Simulation summary

According to r2SCAN molecular dynamics, one impact of a neutral 50 eV Ar atom on clean Si(100) surface with the p(2×2) buckled-dimer reconstruction (normally incident, aimed 1.79 Å from a top-layer Si atom and 0.84 Å from one 1.4 Å deep, substrate temperature 0 K, depths relative to the highest substrate atom, negative above it) (remark: one trajectory, not a mean) has a projectile KE after 27.3 fs of 28.01 eV, a projectile KE after 74.9 fs of 3.20 eV, a projectile KE after 207 fs of 2.62 eV, a projectile KE after 279 fs of 3.16 eV and a projectile KE after 357 fs of 3.44 eV.
At the r2SCAN molecular dynamics level, one impact of a neutral 5 eV F atom on W(110) without adsorbates (normal impact on a slab at 0 K, aimed 0.1 Å away from the topmost W, with a top W atom 0.10 Å off the incident axis and another W, 2.1 Å deep, 1.48 Å off it, taken when the force acting on the projectile is strongest) (remark: the total energy wasn't well conserved; one trajectory, not a mean) shows a projectile KE of 0.12 eV.
According to r2SCAN molecular dynamics, one impact of a neutral 6.8 eV Xe atom on Pt(111) without adsorbates (incidence angle 45° from the surface normal, impact parameters 1.72 and 1.99 Å to two top-layer Pt atoms, slab at 0 K, depth measured from the topmost host atom, positive inward) (remark: one trajectory, not a mean) has a projectile KE after 135.2 fs of 4.01 eV, a projectile KE after 187.8 fs of 4.46 eV, a projectile KE after 237.7 fs of 4.69 eV, a projectile KE after 287.2 fs of 4.69 eV and a projectile KE after 336.8 fs of 4.65 eV.